First-principles data

Formula, Space group, Functional, K0 [GPa]
V₂PdAg, P4/mmm, HSEsol, 205
MgCu2SiS2Se2, C2, PBEsol, 76
KBa₂O₆Br, Fm3̄m, MACE-MPA-0 (machine-learned potential), 72
LaCu₂O₄, I4₁/a, SevenNet-l3i5 (machine-learned potential), 140
MgGd3O, R-3m, PBEsol, 69
Fe₉Co₂Mn, P4/mmm, PBEsol, 223
Cd₄BeSTe₄, R3m, r²SCAN, 45
ordered Mg₀.₅Cd₀.₅, R3̄m, PBEsol, 48